Computed values

Calculations on a substrate-free layer, 2.97 nm thick, parallel to the (110) plane of Au-Al compound AuAl2 in Fm-3m (14-layer slab at 300 K, current in the [001] direction) with PBEsol + non-self-consistent spin-orbit coupling on rescaled r2SCAN geometries (remark: not checked against measurements) yield a conductance per unit width in the ballistic limit (Fermi energy shifted by -0.2 eV) of 20.4 G₀/nm, a conductance per unit width in the ballistic limit (Fermi energy shifted by -0.1 eV) of 20.0 G₀/nm, a conductance per unit width in the ballistic limit (Fermi energy shifted by +0.1 eV) of 16.5 G₀/nm and a conductance per unit width in the ballistic limit (Fermi energy shifted by +0.2 eV) of 17.6 G₀/nm.
Calculations on a substrate-free layer, 0.68 nm thick, parallel to the (11-20) plane of Ru in P63/mmc (thickness: 5 atomic layers, top-side adsorbate: ordered O at 5 atoms/nm², temperature: 300 K, transport direction: [1-100]) with RPBE on rescaled r2SCAN geometries (remark: not checked against measurements; functionals differ widely on its moments) yield a ballistic conductance normalised to width of 5.00 G₀/nm, a ballistic Landauer conductance per cross-sectional area G/A of 0.566 ×10¹⁵ S/m², a ballistic G/A as a fraction of the bulk value of 0.409, a conductivity ratio σ/σ_bulk assuming equal, constant relaxation times of 0.101, a majority-spin fraction of the ballistic conductance of 52 % and a ballistic conductance ratio G/G_clean (same crystallographic direction) of 0.634.
With PBEsol on rescaled r2SCAN geometries, we obtain for a substrate-free layer, 0.44 nm thick, parallel to the (110) plane of Os-Al compound Os2Al3 in I4/mmm (2-layer slab at 300 K, current in the [1-10] direction) (remark: not checked against measurements) a conductance per unit width in the ballistic limit (Fermi energy shifted by -0.2 eV) of 3.30 G₀/nm, a conductance per unit width in the ballistic limit (Fermi energy shifted by -0.1 eV) of 3.12 G₀/nm, a conductance per unit width in the ballistic limit (Fermi energy shifted by +0.1 eV) of 1.69 G₀/nm and a conductance per unit width in the ballistic limit (Fermi energy shifted by +0.2 eV) of 1.99 G₀/nm.
With RPBE on rescaled r2SCAN geometries, we obtain for a substrate-free layer, 1.17 nm thick, parallel to the (110) plane of Nb in Im-3m (thickness: 5 atomic layers, top-side adsorbate: ordered O at 6.4 atoms/nm², temperature: 300 K, transport direction: [1-1-1]) (remark: not checked against measurements) a conductance per unit width in the ballistic limit (Fermi energy shifted by -0.2 eV) of 16.2 G₀/nm, a conductance per unit width in the ballistic limit (Fermi energy shifted by -0.1 eV) of 16.0 G₀/nm, a conductance per unit width in the ballistic limit (Fermi energy shifted by +0.1 eV) of 15.0 G₀/nm and a conductance per unit width in the ballistic limit (Fermi energy shifted by +0.2 eV) of 15.0 G₀/nm.
Calculations on a substrate-free layer, 2.14 nm thick, parallel to the (001) plane of Ru-Al compound Ru2Al3 in I4/mmm ([110] transport at 300 K, 15 atomic layers, two Al-terminated surfaces with an as-cut outer Al–Ru interlayer distance of 1.26 Å) with r2SCAN (remark: not checked against measurements) yield a conductance per unit width in the ballistic limit (Fermi energy shifted by -0.2 eV) of 15.5 G₀/nm, a conductance per unit width in the ballistic limit (Fermi energy shifted by -0.1 eV) of 14.5 G₀/nm, a conductance per unit width in the ballistic limit (Fermi energy shifted by +0.1 eV) of 12.7 G₀/nm and a conductance per unit width in the ballistic limit (Fermi energy shifted by +0.2 eV) of 11.9 G₀/nm.
With RPBE on rescaled r2SCAN geometries, we obtain for a substrate-free layer, 1.78 nm thick, parallel to the (0001) plane of Re in P63/mmc (8-layer slab at 300 K, current in the [11-20] direction) (remark: not checked against measurements) a ballistic conductance normalised to width of 23.2 G₀/nm, a ballistic Landauer conductance per cross-sectional area G/A of 0.998 ×10¹⁵ S/m², a ballistic G/A as a fraction of the bulk value of 0.906 and a conductivity ratio σ/σ_bulk assuming equal, constant relaxation times of 0.987.
Calculations on a substrate-free layer, 1.13 nm thick, parallel to the (111) plane of Pt in Fm-3m (thickness: 5 atomic layers, top-side adsorbate: ordered F at 7.5 atoms/nm², temperature: 300 K, transport direction: [1-21]) with PBEsol + non-self-consistent spin-orbit coupling (remark: not checked against measurements) yield a conductance per unit width in the ballistic limit (Fermi energy shifted by -0.2 eV) of 19.5 G₀/nm, a conductance per unit width in the ballistic limit (Fermi energy shifted by -0.1 eV) of 20.7 G₀/nm, a conductance per unit width in the ballistic limit (Fermi energy shifted by +0.1 eV) of 16.9 G₀/nm and a conductance per unit width in the ballistic limit (Fermi energy shifted by +0.2 eV) of 15.3 G₀/nm.
With PBEsol on rescaled r2SCAN geometries, we obtain for a substrate-free layer, 0.23 nm thick, parallel to the (0001) plane of Ti in P63/mmc (1-atomic-layer slab, [1-100] transport direction, 300 K) (remark: not checked against measurements) a conductance per unit width in the ballistic limit (Fermi energy shifted by -0.2 eV) of 5.21 G₀/nm, a conductance per unit width in the ballistic limit (Fermi energy shifted by -0.1 eV) of 5.42 G₀/nm, a conductance per unit width in the ballistic limit (Fermi energy shifted by +0.1 eV) of 6.31 G₀/nm and a conductance per unit width in the ballistic limit (Fermi energy shifted by +0.2 eV) of 6.85 G₀/nm.
Calculations on a substrate-free layer, 2.99 nm thick, parallel to the (111) plane of hafnium nitride (HfN) in Fm-3m (23 atomic layers thick, Hf-terminated top and bottom, current in the [10-1] direction at 300 K) with RPBE on rescaled r2SCAN geometries (remark: not checked against measurements; a slightly lower magnetic state may exist) yield a conductance per unit width in the ballistic limit (Fermi energy shifted by -0.2 eV) of 25.6 G₀/nm, a conductance per unit width in the ballistic limit (Fermi energy shifted by -0.1 eV) of 25.9 G₀/nm, a conductance per unit width in the ballistic limit (Fermi energy shifted by +0.1 eV) of 27.6 G₀/nm and a conductance per unit width in the ballistic limit (Fermi energy shifted by +0.2 eV) of 28.1 G₀/nm.
Calculations on a free-standing 1.43 nm thick (110) film of ScAl in Pm-3m (6 atomic layers, 300 K, current along [001]) with RPBE on rescaled r2SCAN geometries (remark: not checked against measurements) yield a conductance per unit width in the ballistic limit (Fermi energy shifted by -0.2 eV) of 6.45 G₀/nm, a conductance per unit width in the ballistic limit (Fermi energy shifted by -0.1 eV) of 6.48 G₀/nm, a conductance per unit width in the ballistic limit (Fermi energy shifted by +0.1 eV) of 7.75 G₀/nm and a conductance per unit width in the ballistic limit (Fermi energy shifted by +0.2 eV) of 8.55 G₀/nm.
Calculations on a substrate-free layer, 1.03 nm thick, parallel to the (100) plane of osmium silicide (OsSi) in Pm-3m (7 atomic layers thick, Si-terminated top and bottom, current in the [011] direction at 300 K) with PBEsol on rescaled r2SCAN geometries (remark: not checked against measurements; functionals differ widely on its moments) yield a ballistic conductance normalised to width of 11.7 G₀/nm, a ballistic Landauer conductance per cross-sectional area G/A of 0.882 ×10¹⁵ S/m², a ballistic G/A as a fraction of the bulk value of 1.88 and a conductivity ratio σ/σ_bulk assuming equal, constant relaxation times of 0.830.
Calculations on a substrate-free layer, 1.06 nm thick, parallel to the (100) plane of titanium nitride (TiN) in Fm-3m (thickness: 5 atomic layers, top-side adsorbate: ordered F at 5.6 atoms/nm², temperature: 300 K, transport direction: [001]) with RPBE on rescaled r2SCAN geometries (remark: not checked against measurements) yield a conductance per unit width in the ballistic limit (Fermi energy shifted by -0.2 eV) of 11.9 G₀/nm, a conductance per unit width in the ballistic limit (Fermi energy shifted by -0.1 eV) of 12.2 G₀/nm, a conductance per unit width in the ballistic limit (Fermi energy shifted by +0.1 eV) of 14.1 G₀/nm and a conductance per unit width in the ballistic limit (Fermi energy shifted by +0.2 eV) of 14.5 G₀/nm.
With r2SCAN, we obtain for a substrate-free layer, 1.75 nm thick, parallel to the (112) plane of niobium phosphide (NbP) in I41md ([1-10] transport at 300 K, 16 atomic planes, top and bottom surfaces differ, upper one terminated by Nb) (remark: not checked against measurements; magnetic here, unlike the bulk, perhaps spuriously; functionals differ widely on its moments) a ballistic conductance normalised to width of 2.81 G₀/nm, a ballistic Landauer conductance per cross-sectional area G/A of 0.124 ×10¹⁵ S/m², a ballistic G/A as a fraction of the bulk value of 1.88, a conductivity ratio σ/σ_bulk assuming equal, constant relaxation times of 0.543 and a majority-spin fraction of the ballistic conductance of 61 %.
Calculations on a substrate-free layer, 0.42 nm thick, parallel to the (11-20) plane of Pd-Al compound Pd2Al3 in P-3m1 (2-layer slab at 300 K, current in the [0001] direction) with PBEsol on rescaled r2SCAN geometries (remark: not checked against measurements) yield a conductance per unit width in the ballistic limit (Fermi energy shifted by -0.2 eV) of 5.34 G₀/nm, a conductance per unit width in the ballistic limit (Fermi energy shifted by -0.1 eV) of 5.87 G₀/nm, a conductance per unit width in the ballistic limit (Fermi energy shifted by +0.1 eV) of 5.01 G₀/nm and a conductance per unit width in the ballistic limit (Fermi energy shifted by +0.2 eV) of 4.31 G₀/nm.
With r2SCAN, we obtain for a free-standing 1.24 nm thick (111) film of TiSi2 in Fddd (with a the shortest axis and c the longest, 20 atomic layers, both faces Si-terminated and cut 0.28 Å above the next Si layer, with 4.4 O atoms/nm² adsorbed in an ordered layer on the top face, 300 K, current along [10-1]) (remark: not checked against measurements; partly reconstructed from the ideal cut) a ballistic conductance normalised to width of 5.72 G₀/nm, a ballistic Landauer conductance per cross-sectional area G/A of 0.357 ×10¹⁵ S/m², a ballistic G/A as a fraction of the bulk value of 0.613 and a conductivity ratio σ/σ_bulk assuming equal, constant relaxation times of 0.316.
Calculations on a substrate-free layer, 2.27 nm thick, parallel to the (110) plane of molybdenum silicide (MoSi2) in I4/mmm (10-layer slab at 300 K, current in the [1-10] direction) with r2SCAN (remark: not checked against measurements) yield a ballistic conductance normalised to width of 7.42 G₀/nm, a ballistic Landauer conductance per cross-sectional area G/A of 0.254 ×10¹⁵ S/m², a ballistic G/A as a fraction of the bulk value of 2.25 and a conductivity ratio σ/σ_bulk assuming equal, constant relaxation times of 1.28.